uncoated RuAl(110) substrate, ordered monolayer of the alcohol C18H38O (R-OH → RO* + ½ H2, R = octadecyl), coverage 3.19 molecules nm⁻², 2 per surface cell
functional: BEEF-vdW on rev-vdW-DF2 geometries
remark: not checked against measurements; r2SCAN+rVV10's magnetism here may be an artefact
reaction energy per molecule (from the uncoated surface and the gas, negative if favourable): -1.84 eV
work function of the uncoated surface: 4.92 eV

bare Ir(111), ordered monolayer of the thiol C11H22S (R-SH → RS* + ½ H2, R = undec-10-enyl), 3.93 molecules per nm², 1 per cell
functional: rev-vdW-DF2
remark: not checked against measurements
work function of the uncoated surface: 5.78 eV

zinc-blende GaAs (space group F-43m), interstitial Ta, in its lowest form at each charge
functional: DD-r2SCAN
transition level above valence band (+1/0): 1.26 eV
pressure coefficient of the transition level's height above the valence band (+1/0): -9 meV/GPa
pressure coefficient of the transition level's depth below the conduction band (+1/0): 123 meV/GPa

single Al adatom on Si(100)-(2×1), with one OH and one H on each dimer, and every OH on the same side of the row
functional: r2SCAN+rVV10
remark: the adatom is only metastable, as it can react with the surface; may depend on the cell and k-mesh
distance to the nearest O atom (at its lowest site): 2.01 Å
height above the clean surface's outermost atom (at its lowest site): -0.80 Å
Bader charge (at its lowest site): 1.05 e
magnitude of its Hirshfeld spin moment (at its lowest site): 0.00 μB

ethyl-to-ethylidene step CpRu(CO)2Et* → CpRu(CO)2(CHCH3)* + H* on Ru(0001) with a precoverage of 3.1 C2H5 per square nanometre, slab cell with a surface area of 1.59 nm²
functional: rev-vdW-DF2
remark: this method missed its lab check on clean surfaces' barriers; the barrier may be too high, as the path starts above the reactants' lowest state; any barrier to entering the layer is left out
energy of the transition state relative to the gas-phase reactant: -1.98 eV

(10-10) surface of AlN with one NH2 group bonded to each outermost aluminum and one hydrogen atom to each outermost nitrogen, band of the symmetric N-H stretch of NH2 bonded to Al and Hf (one mode per cell) at the reacting site before the step N-H* + N-Hf(NH2)3* → (N)2Hf(NH2)2* + NH3 (earlier: HfCl4 binds at N-H and loses Cl as HCl, then NH3 replaces the grafted group's Cl with NH2, releasing HCl (three times)), 0.9 nm² per periodic cell
functional: r2SCAN+rVV10
remark: not checked against measurements
infrared intensity (per cell, field normal to the surface): 1.8 km/mol

fluorinated β-Ga2O3(010) with 11.6×10¹⁴ F/cm², ligand transfer F* + GaCl3 → Cl* + GaFCl2, which hands Cl to a top Ga atom (originally bonded to 3 F and 2 O), 1.37 nm² slab cell
functional: RPBE//r2SCAN+rVV10
remark: not checked against measurements; the surface is metastable, as it has a lower form
energy of the most strongly bound state found (relative to the separated reactants): -0.51 eV

Ru self-diffusion along the coincidence interface of Ru(0001) with β-Si3N4(0001), matched at 25:3 surface cells, rotated by 30°, Si3N4 strained by 2.6% and 2.6%
functional: PBEsol
remark: the same calculation in r2SCAN missed its lab check; an idealized interface
migration barrier of the Ru self-interstitial (along [2-1-10]): 2.37 eV
migration barrier of the Ru self-interstitial (along [01-10]): 2.37 eV

rhombohedral Bi3SbTe6 (space group R-3m), arsenic interstitial, ordered alloy
functional: r2SCAN+rVV10 with HSE06 band edges
remark: a lower state may be missing; unreliable, as a larger cell changes the relaxation energy greatly; this method missed its lab check on levels
relaxation energy (hole capture at charge -1): 0.06 eV

Al(CH3CH(CH2)CH3)3 adsorbed on Al/Ni-terminated NiAl(110) precovered with 1.8 CH2CHCH2 per nm², 1.64 nm² cell
functional: rev-vdW-DF2
remark: this method missed its lab check on clean surfaces
adsorption energy (negative if bound): -1.39 eV

first saddle point on the reaction path for Ga–P bond rupture by HBr in water-solvated Ga(OH)2(H2O)-PH2 (cluster model for GaP), 3 further explicit waters, etchant at 1 mol/L, its parts already together, a path on which the metal first binds the new group; at this point: Ga-Br forms
functional: B3LYP-D4/C-PCM
remark: the vibrations don't confirm a saddle
magnitude of the imaginary frequency: 26 cm-1

HfZrO4 (hafnium zirconate) (space group Cmmm), palladium interstitial
functional: DD-RSH-CAM
remark: a lower state may be missing; less sure for a partly filled d or f shell; this method missed its lab check
transition level above valence band (+4/+3): 1.86 eV
transition level below conduction band (+4/+3): 4.66 eV
transition level above valence band (+3/+2): 2.34 eV
transition level below conduction band (+3/+2): 4.18 eV
transition level above valence band (+2/+1): 3.22 eV
transition level below conduction band (+2/+1): 3.30 eV

amorphous InGaZnO4 with 6.9 OH per nm², N atom (in C6H19N3OTa; bonded to 2 C and Ta, and to Ga of the surface) of the adsorbed product of the step O-Ta(NMe2)4* + H2O → O-Ta(NMe2)3(OH)* + HNMe2 (earlier: Ta(NMe2)5 binds at O-H and loses NMe2 as HNMe2), coverage 0.86 per nm²
functional: HSE06 ΔSCF on r2SCAN+rVV10 geometries
remark: its lab check passed, but had no case like this; one small patch, and a learned potential made the glass; the surface is metastable, as it has a lower form; the product may have lower forms
core-level N 1s binding energy (from the vacuum level of the adsorbate-free surface, calibrated to one measured line): 403.32 eV

cubic In4AsP3 (space group P-43m), palladium interstitial, ordered alloy
functional: HSE06
remark: a lower state may be missing; this method missed its lab check
highest stable charge: 1 e
lowest stable charge: 0.00 e

amorphous CaMgSi2O6 with one added Rh atom, midgap Fermi level
functional: r2SCAN+rVV10 on r2SCAN geometries
remark: not checked against measurements; a learned potential made the glass
most stable charge state: 1 e

triclinic Ge4Se3S (space group P-1), tungsten at the germanium position, ordered alloy, Wyckoff position 2i with 1 S and 2 Se neighbors at an average distance of 2.53 Å
functional: HSE06
highest stable charge: 1 e

α-quartz SiO2 (space group P3221), S on O's site next to Sn on Si's site, charge +3, spin 1/2, about C1 symmetry, nucleus: O with 2 Si at 1.62 Å, 2.86 Å from the atom with the most spin
functional: r2SCAN on HSE06 geometries
quadrupole coupling eQVzz/h of ¹⁷O: -5.08 MHz
net spin on the atom (in its Voronoi cell): 0.027 electrons

Na/Ga co-doped zinc-blende ZnO (4.17% Na and 4.17% Ga, as fractions of cation sites), relaxed lattice parameters and positions (zero stress), one Zn44Na2Ga2O48 SQS, no configurational averaging
functional: HSE06 on r2SCAN+rVV10 geometries
remark: this method missed its lab check
computed band gap (counting any defect levels): 2.0 eV

antipolar orthorhombic (Pbca) ZrO2 with Ba on 6.25% of the cation sites and compensating vacancies on 3.12% of the O sites, clamped to the polar phase's (001) plane at +2% biaxial strain, in its own lowest orientation, one quasi-random Zr30Ba2O62 cell
functional: HSE06 on r2SCAN+rVV10 geometries
remark: not checked against measurements
energy relative to the polar Pca21 film: -25.6 meV per formula unit

rocksalt tantalum(IV) carbide, nickel–vacancy pair moving on the tantalum sublattice, path: the lowest for long-range travel
functional: PBEsol
remark: a rival form or path lies close; it may have changed its form; not checked against measurements
migration barrier at -2% biaxial strain in the (001) plane in the most favourable orientation: 4.524 eV
migration barrier at +2% biaxial strain in the (001) plane in the most favourable orientation: 3.686 eV
migration barrier at -1% strain under uniaxial stress along [100] in the most favourable orientation: 4.118 eV
migration barrier at +1% strain under uniaxial stress along [100] in the most favourable orientation: 3.909 eV

reaction Co(iPr-dad)2* → Co(CH3CH(CH3)NCHCNCH(CH3)CH3)(iPr-dad)* + H* on Co/Si-terminated CoSi(100) precovered with 1.9 N(CH3)2 per nm², 1.56 nm² cell, iPr-dad: 1,4-diisopropyl-1,4-diazabutadiene
functional: RPBE//rev-vdW-DF2
remark: the top lies below the separated reactants or products
energy of the transition state less that on the clean surface, both relative to the gas: 0.93 eV

bare (0001) face of beta-Si3N4, C atom (bonded to 2 H and C, and to Si of the surface) of intact adsorbed C2H4, adsorption density 0.67 nm⁻²
functional: HSE06 ΔSCF on r2SCAN+rVV10 geometries
remark: its lab check passed, but had no case like this; the surface is metastable, as it has a lower form
core-level C 1s binding energy (from the vacuum level of the adsorbate-free surface, calibrated to one measured line): 289.41 eV

SiMe3(NMe2) adsorbed on bare InAs(110), coverage 0.64 per nm², intact
functional: rev-vdW-DF2//r2SCAN+rVV10
remark: the same calculation in r2SCAN+rVV10 missed its lab check
adsorption energy (negative if bound): -0.87 eV

a-InGaO (In:Ga = 1:2), O atom (bonded to 1 In and 2 Ga at 1.86 to 2.20 Å), no defects, quench #5
functional: r2SCAN
remark: such values missed their lab check; a learned potential made the glass
quadrupole coupling C_Q of ¹⁷O: 4.06 MHz
field-gradient asymmetry η: 0.44

the gas-phase oxidative addition Rh(C2H4)2(acac) + N2H4 → Rh(C2H4)2(acac)(NH2)2, acac: acetylacetonate
functional: PW6B95-D3(BJ)//ωB97X-D3(BJ)
remark: the same calculation in ωB97M-V missed its lab check on activation energies; spin-contaminated
activation enthalpy at 298 K (from separated reactants, singlet path): 195.4 kJ/mol

Ti (space group P63/mmc), Li migration by the interstitial mechanism
functional: PBEsol on r2SCAN geometries
remark: the same calculation in r2SCAN missed its lab check; a lower path may be missing
energy of the highest saddle above the substitutional guest: 2.02 eV

monolayer SnS in the SnS-type structure, at +1% biaxial strain, in a form that is relaxed from a start with the two planes slid opposite ways, and the metals close together between the chalcogens, on the polar form's lattice
functional: r2SCAN
remark: not checked against measurements
energy relative to the polar form: 293.07 meV per 4-atom cell

c-boron monoarsenide, molybdenum at the boron position, charge 0, 1 unpaired e⁻, defect conc. 1E20/cm³
functional: r2SCAN + T-matrix and Boltzmann transport
remark: this method missed its lab check; leaves out scattering by the defect's spin or reorientation; rough, as its electronic state depends on the k-points
mean phonon-defect scattering rate from the force-constant change alone (1.5 THz): 0.57 ns⁻¹
mean phonon-defect scattering rate from the force-constant change alone (2 THz): 1.9 ns⁻¹
mean phonon-defect scattering rate from the force-constant change alone (3 THz): 17 ns⁻¹
mean phonon-defect scattering rate from the force-constant change alone (4 THz): 150 ns⁻¹
mean phonon-defect scattering rate from the force-constant change alone (6 THz): 74 ns⁻¹
mean phonon-defect scattering rate from the force-constant change alone (8 THz): 43 ns⁻¹

orthorhombic Cu3Al (space group Pmmn), substrate-free layer, 1.47 nm thick, parallel to the (100) plane, 7-layer slab (a shorter than b), T = 300 K, transport along [010]
functional: PBEsol on rescaled r2SCAN geometries
remark: not checked against measurements
ballistic conductance per width: 17.6 G₀/nm
ballistic conductance per cross-sectional area: 0.931 ×10¹⁵ S/m²
ratio to the bulk's ballistic conductance per area: 0.969
ratio to the bulk's conductivity (at the same constant relaxation time): 0.862

5-coordinated surface site of ScF3 (100), ligand transfer F* + AlCl(CH3)2 → CH3* + AlFCl(CH3), which hands CH3 to a top Sc atom (originally bonded to 5 F; already with 1 CH3 in place of as many F), 1.62 nm² slab cell
functional: rev-vdW-DF2//r2SCAN+rVV10
remark: not checked against measurements; other bonds change too; the product has a lower form
reaction energy (from the separated reactants to the separated products): 1.68 eV
desorption energy of the gaseous product: 1.93 eV

clean palladium (111) surface, ordered monolayer of the carboxylic acid C9H18O2 (R-COOH → RCOO* + ½ H2, R = octyl), coverage 4.36 molecules nm⁻², 2 per surface cell
functional: rev-vdW-DF2
remark: r2SCAN+rVV10's magnetism here may be an artefact
number of gauche bonds in the tails: 0 per cell
mean number of bonds to the surface: 2 per molecule
mean bond length from the molecule's O to the surface's Pd: 2.10 Å

ZnTe (space group F-43m), P on Te's site next to interstitial H, charge 0, C3v symmetry
functional: HSE06 at r2SCAN's lattice
remark: the defect has a further local mode, which wasn't calculated
bond length P-H (at the defect, 64-site cell, one k-point): 1.426 Å